Simulation summary

| Compound | Symmetry | Method | Remark | Energy of mixing from CdSbS2Cl and HgSbS2Cl in the Pnma structure [meV/atom] |
|---|---|---|---|---|
| monoclinic CdHg3Sb4S8Cl4 | Pm, monoclinic | PBEsol+D3 | doubtful: it includes the strain energy of another functional's geometry | -0.842 |